First-principles data

A Ge substitutional on Si (Ge<sub>Si</sub>) (9-fold site) in Zr<sub>5</sub>Si<sub>3</sub> (Fmmm) (1 out of 12) was studied in HSEsol, where its near-Fermi-level density of states (DOS, window half-width ≈ 0.4 eV) equals 0.677 states/eV per atom.
Within LDA, a neutral vacant Nb site (Va<sub>Nb</sub>) in Nb<sub>2</sub>NiSi<sub>2</sub> (Immm) (35-site supercell, all Δμ = 0 relative to the elemental phases) (remark: doubtful: it includes the strain energy of another functional's geometry) is found to have an E<sub>form</sub> of 3.98 eV.
H2CoO2 (P-3m1) was studied in r²SCAN, where its magnetic moment equals 0.60 μB per atom.
Within LDA, Ni<sub>4</sub>Al<sub>2</sub>Si<sub>5</sub>Ge (P1) (remark: doubtful: it includes the strain energy of another functional's geometry) is found to have a formation energy per atom of -0.49 eV per atom.
TiFe3C (Pm-3m) was studied in r²SCAN, where its near-Fermi-level density of states (DOS, window half-width ≈ 0.4 eV) equals 0.537 states/eV per atom.
Within LDA, BaSr3SnS5 (Cm) (remark: doubtful: the cell and its end members may not have kept one structure) is found to have a mixing energy relative to Sr<sub>4</sub>SnS<sub>5</sub> and Ba<sub>4</sub>SnS<sub>5</sub> in the I4/m structure of 10.10 meV/atom.
A Fe substitutional on Pd (Fe<sub>Pd</sub>) in ScPtPdNi (Pmmm) (1 out of 8) was studied in r²SCAN, where its near-Fermi-level density of states (DOS, window half-width ≈ 0.4 eV) equals 0.534 states/eV per atom, its spin polarization near E<sub>F</sub> equals -51.36 %, its total spin moment per cell equals 6.92 μ_B and its largest on-site spin moment equals 3.292 μ_B.
Within r²SCAN, the (100) surface of BaCuBiAs (P4/nmm) (6.5 Å film) is found to have an electron work function of 3.60 eV.
Within rVV10, Au<sub>2</sub>Sb(0001) surface (P6<sub>3</sub>/mmc) (d<sub>slab</sub> = 4.3 Å) is found to have an electron work function of 4.92 eV.
A neutral vacant In site (Va<sub>In</sub>) in Ta<sub>2</sub>NbIn<sub>2</sub>S<sub>6</sub> (C2) (33-site supercell, all Δμ = 0 relative to the elemental phases) was studied in vdW-DF2 (remark: doubtful: it includes the strain energy of another functional's geometry), where its E<sub>form</sub> equals -0.39 eV.
Ca6SiGeN6 (R3) was studied in r²SCAN, where its hole conductivity effective mass (directional harmonic mean) equals 1.138 mₑ, its polycrystalline shear modulus in the Voigt-Reuss-Hill approximation equals 58.30 GPa, its Hill-averaged Young's modulus equals 142.9 GPa, its mixing energy relative to Ca<sub>3</sub>GeN<sub>3</sub> and Ca<sub>3</sub>SiN<sub>3</sub> in the R-3 structure equals -6.635 meV/atom, its Voigt-Reuss-Hill Poisson ratio ν<sub>VRH</sub> equals 0.225 and its polycrystalline longitudinal elastic wave velocity v<sub>l</sub> equals 7.183 km s⁻¹.
Within HSEsol, Ca<sub>5</sub>Zn<sub>4</sub>Ge (P4/mmm) is found to have a calculated E<sub>gap</sub> of 0.00 eV.